RPBE//r²SCAN+rVV10 gives the reaction Hf* + 4 F* + 2 C2H6(g) → Hf vacancy + HfF2(C2H5)2(g) + 2 HF(g) at a top Hf atom (originally bonded to 6 F; already out on the surface, 6.3 Å from its lattice site) on fluorinated monoclinic HfO2(-111), with 18.3 F per nm² (in a rebuilt form of the surface, 1.31 nm² cell) (remark: r2SCAN+rVV10 missed its lab check on which materials etch; the surface has many rebuilt forms, and lower ones may exist; the surface is metastable, as it has a lower form) a total reaction energy per atom removed of 5.73 eV.
binary-encounter-Bethe (BEB) theory on Hartree-Fock orbitals with an ωB97M-V threshold gives gaseous LaCl2(OEt) (name: dichloro(ethoxo)lanthanum) (remark: not checked against measurements) a σ_ion (total, electron impact, 12 eV) of 0.335 Å², a σ_ion (total, electron impact, 15 eV) of 2.63 Å², a σ_ion (total, electron impact, 20 eV) of 6.73 Å², a σ_ion (total, electron impact, 30 eV) of 12.2 Å², a σ_ion (total, electron impact, 50 eV) of 16.9 Å² and a σ_ion (total, electron impact, 70 eV) of 18.0 Å².
HISS predicts that near-interfacial V_O in an amorphous La2O3/HfO2 bilayer, both layers amorphous (0.5 Å into the amorphous La2O3 from interface 1, total charge 0, reaction: the O vacancy + H2 → 2 H on its cations) (remark: one path at one site in one model; the H2 is bound to the site; not checked against measurements) has a final-state energy relative to the isolated neutral site and gas-phase H2 of -2.28 eV.
HSE06 on r²SCAN geometries gives an O atom (bonded to 3 Ga; 2.39 Å from the defect) at interstitial H (charge +1; as a hydroxyl; nearest metals Ga at 2.3 Å, Ga at 2.6 Å, Ga at 2.7 Å, Ga at 2.7 Å and Ga at 2.9 Å) in Ga2O3 in the amorphous state (remark: such values missed their lab check; a learned potential made the glass) a nuclear quadrupole coupling constant C_Q of ¹⁷O of 4.74 MHz.
HISS gives C on the Al site in sapphire (Al2O3) (net spin 1 μB at charge 0 and 0 μB at charge -1) (remark: it has rearranged away from the named sites; such barriers missed their lab check, and real ones can be far lower) a classical barrier for electron capture at charge state 0 (configuration-coordinate diagram) of 0.12 eV, a Marcus barrier for electron capture in charge state 0 of 0.05 eV, a classical hole trapping barrier from configuration-coordinate potential energy curves, defect charge -1 before capture of 1.24 eV and a Marcus barrier for hole capture in charge state -1 of 0.73 eV.
r²SCAN+rVV10 gives Mo_2 on clean monoclinic ZrO2(-111) (lowest flat-lying form) a r_min(Mo-Mo) within the cluster of 2.03 Å, a minimum distance to surface O atoms of 2.11 Å, a qB(cluster) of 0.47 e, a sum of the Hirshfeld spin moments of the cluster atoms of 0.0 Bohr magnetons and a cluster–support adhesion energy, E_adh (gas-phase cluster fixed in the adsorbed geometry as reference, positive for binding) of 2.78 eV.
r²SCAN ΔSCF gives the Ti–vacancy complex (Ti_Hf–V_Hf) in zircon-type HfSiO4 (charge 0, atom: Hf with 7 O at 1.96 to 2.23 Å, 3.7 Å from the defect) (remark: such values missed their lab check, which had only other elements; the frozen core may make Hf's shifts 10 to 20% too large) a Hf 4f core-level shift (CLS) referenced to the ideal bulk crystal of -0.28 eV, an initial-state contribution to the Hf 4f core-level shift relative to the perfect crystal of -0.35 eV and a core-hole screening component of the hafnium 4f XPS chemical shift vs. the defect-free crystal of 0.07 eV.
harmonic transition-state theory on r²SCAN+rVV10//rev-vdW-DF2 predicts that the reaction CH2C(CH)CH2* → CH2CCH* + CH2* on Hf/N-terminated HfN(100) (remark: the same calculation in rev-vdW-DF2 missed its lab check on barriers) has a log10(kf/s⁻¹) at 200 °C of -4.5, a log10(kf/s⁻¹) at 300 °C of -1.3, a log10(kf/s⁻¹) at 400 °C of 0.9 and a log₁₀(k_−1/s⁻¹), reverse step, per site with θ = 1 for each reacting adsorbate, T = 300 °C of 3.8.
DFT (r2SCAN) predicts that a Ga vacancy near the interface of Si3N4 on the polar faces of Al0.25Ga0.75N (5.8 Å into the Al0.25Ga0.75N from interface 1, the metal face, (0001), of Al0.25Ga0.75N against Si3N4, at a site bonded to 4 N) (remark: one site in one model; the same calculation in HSE06 missed its lab check) has an effective correlation energy U_eff at charge state -1 of 0.49 eV and an effective correlation energy U_eff at charge state -2 of 0.39 eV.
LAK on r²SCAN geometries gives an In atom (bonded to 5 O; 2.87 Å from the defect) at an O vacancy holding two H (charge 0; as two H on metals; the missing O was bonded to 3 In and 1 Zn; nearest metals Zn at 2.3 Å, In at 2.3 Å, In at 2.4 Å, In at 2.5 Å and In at 3.0 Å) in In-Ga-Zn oxide (amorphous, 1:3:6 metal atomic ratio) (remark: such values missed their lab check, which had only other elements; a learned potential made the glass) a ¹¹⁵In quadrupole coupling C_Q (eQV_zz/h) of 140 MHz.
HSE06 on r²SCAN geometries predicts that an In atom (with a share of the trapped electrons; neighbours O at 2.18, 2.22, 2.24 and 2.45 Å; nearest metal Ga at 2.68 Å; 1.72 Å from the defect) at an O vacancy holding one H (charge -1; as H on metal; the missing O was bonded to 1 In and 2 Ga; nearest metals Ga at 1.6 Å, In at 1.7 Å, Ga at 2.1 Å, In at 3.5 Å and In at 3.6 Å) in amorphous In-Ga-Zn oxide (In:Ga:Zn = 4:1:1) (remark: such values missed their lab check, which had only other elements; a learned potential made the glass; it may ionize in a larger cell; metals trap two of the electrons, and in HSE06 such forms are almost never as stable as charge +1) has a ¹¹⁵In quadrupole coupling C_Q (eQV_zz/h) of -280 MHz and an EFG asymmetry parameter η of 0.34.
RPBE//rev-vdW-DF2 predicts that CH3NCH* → CH3NC* + H* on Al/Ru-terminated RuAl(110) has an intrinsic activation energy of the surface step, from the adsorbed reactant of 0.50 eV.
hybrid DFT (HSE06) predicts that polar orthorhombic (Pca21) Hf0.5Zr0.5O2 with Al on 6.25% of the cation sites, Ti on 3.12% of the cation sites and compensating vacancies on 1.56% of the O sites (stress-free, one quasi-random Zr15Hf14Al2TiO63 cell, single domain, axis 1 the long one and 3 along the polarization as counted from fluorite) (remark: not checked against measurements; uncertain, as one strain is very soft) has a d33 of -1.6 pm/V, a d31 of -8.6 pm/V, a d32 of -1.9 pm/V, a d15 of -8.3 pm/V and a d24 of 11.9 pm/V.
DFT (r2SCAN) predicts that ZnO (P63mc, #186) (wurtzite structure, under a constant hydrostatic tension of 2 GPa, in tension along [0001], other stresses relaxed, stress and strain counted from the hydrostatic state) has a lateral strain normal to both the tensile axis and [2-1-10] at 15% elongation of -3.2 %, a lateral strain normal to both the tensile axis and [2-1-10] at 15.6% elongation of -3.1 %, a lateral strain normal to both the tensile axis and [2-1-10] at 16.2% elongation of -3.0 % and a lateral strain normal to both the tensile axis and [2-1-10] at 17.5% elongation of -0.6 %.
harmonic transition-state theory on rev-vdW-DF2 predicts that the reaction Co(EtCp)2* → Co(EtCp)* + (EtCp)* on Co/Si-terminated CoSi2(110) (remark: this method missed its lab check on barriers; DFT didn't follow the whole path) has a log10(kf/s⁻¹) at 200 °C of -6.1, a log10(kf/s⁻¹) at 300 °C of -2.8, a log10(kf/s⁻¹) at 400 °C of -0.4, a log₁₀(k_−1/s⁻¹), reverse step, per site with θ = 1 for each reacting adsorbate, T = 300 °C of -16.9 and a log10 of the reactive sticking probability at 300 °C of -7.4.
r²SCAN ΔSCF on HSE06 geometries predicts that an As atom (bonded to 1 H at 1.52 Å, 1 Ga at 2.50 Å and 1 In at 2.65 Å; bonded to the added H; 0.8 Å into the In0.5Ga0.5As from the interface) at a regular As-As bond with added 2 H (charge 0; 1.2 Å into the In0.5Ga0.5As from the interface) in a stack of Al2O3/As-terminated In0.5Ga0.5As(001) (remark: atoms' shifts narrowly missed their lab check; one small model of the interface; the alloy is an ordered stand-in; atoms move off their sites) has an As 3d core-level shift relative to the same atom in the defect-free structure of 0.09 eV.
a mean-field microkinetic model on r²SCAN+rVV10//rev-vdW-DF2 (worse than guessing on published processes) gives two-step thermal ALD of W on W(110), with a WOCl4 dose followed by a 1,3-cyclohexadiene dose (doses: 10 Pa for 2 s then 100 Pa for 10 s, with 5 s purges, chd: 1,3-cyclohexadiene) (remark: this model missed its lab check; no growth of W, with solid WCl2 favoured; that may be false, as this functional puts deposition too far uphill) a net areal density of W atoms added per cycle at 300 °C of 0.00 atoms/nm².
HSE06 on r²SCAN+rVV10 geometries predicts that antipolar Pbca-HfO2 with 6.25% of the host cations replaced by yttrium and 1.56% of the oxygen sites left vacant to compensate (clamped to the polar phase's (111) plane at +3% biaxial strain, in its own lowest orientation, one quasi-random Hf30Y2O63 cell) (remark: not checked against measurements) has an energy difference from the polar Pca2_1 film, E − E_film(Pca2_1) of 0.2 meV per formula unit.
r²SCAN+rVV10 predicts that one H2O molecule in GeSe in the amorphous state (at one cell's lowest site, centred 2.83 Å from the nearest atom of the undisturbed glass, closest contact H to Se 2.36 Å, at rest) (remark: a learned potential made the glass) has a 7th highest harmonic frequency of the guest (host atoms fixed) of 180 1/cm, a 8th highest harmonic frequency of the guest (host atoms fixed) of 140 1/cm and a 9th highest harmonic frequency of the guest (host atoms fixed) of 90 1/cm.
DFT (LDA) gives the 8-formula-unit perovskite BaTiO3 cell containing 1 Al and 1 Nb in place of Ti atoms (lowest arrangement found, stress-free, space group Cm, pseudocubic axes a ≤ b ≤ c) (remark: the same calculation in PBEsol on the r2SCAN+rVV10 structure missed its lab check) an electronic dielectric constant along a of 6.04, an ε∞ along b of 6.01 and an ε^∞_cc of 6.01.
DFT (r2SCAN) gives Ge on Mo's site in amorphous Mo2C (mean over sites) (remark: not checked against measurements; a learned potential made the glass; only 1 site gave a value; sites were chosen for an easy hop of the host's atom) a jump barrier into an adjacent molybdenum vacancy of 1.35 eV and a ΔQ relative to Mo self-diffusion (ΔEm − Eb, vacancy mechanism, Eb > 0 for attraction) of 0.40 eV.
ωB97M-V/C-PCM//B3LYP-D4 predicts that the aqueous reaction NH2OH + SiH(OH)2(SiH3) → SiH(OH)2(ONH2) + SiH4 (undissociated molecules at 1 mol/L in pure water, no explicit solvent) (remark: checked against only a few measurements) has a ΔrG(25 °C) of -120.0 kJ mol⁻¹.
LAK ΔSCF on r²SCAN geometries gives an O atom (of a hydroxyl; neighbours Zn at 2.02 Å (which has 4 O), In at 2.19 Å (6 O), In at 2.35 Å (6 O); H at 0.990 Å; 0.99 Å from the defect) at interstitial H (charge +1; as a hydroxyl; nearest metals Zn at 2.3 Å, In at 2.6 Å, In at 2.6 Å, In at 2.6 Å and In at 3.0 Å) in amorphous In-Ga-Zn oxide (In:Ga:Zn = 3:1:1) (remark: a learned potential made the glass; the structure isn't a minimum in HSE06; includes a lasting rearrangement of the glass; without the cell's charged background, about 0.2 eV higher per unit of positive charge) a ΔEB(O 1s) with respect to the pristine-film O average of 2.02 eV.
r²SCAN+rVV10//rev-vdW-DF2 predicts that the reaction CH3CH2I* → CH2CH2I* + H* on Ru(0001) precovered with 9.8 CO per nm² (1.02 nm² cell) (remark: not checked against measurements; an adsorbed state may be short-lived) has a ΔE_rxn (species adsorbed separately) of 0.70 eV.